First-principles data

Crystal; Space group; Case; Theory; Remark; Result
BiMgO3; P2_1/c; (011) surface; r2SCAN; perhaps lowered by a distortion; surface energy per unit area 0.65 J m-2
MgB2C2; Pnnm; -; r2SCAN+rVV10; -; calculated VBM–CBM gap 1.52 eV
MgHfAl4; F-43m; -; r2SCAN; -; volume per atom 17.6 Å^3/atom
CdZn2Se3; Imm2; -; G0W0 with spin-orbit coupling; -; calculated VBM–CBM gap 2.15 eV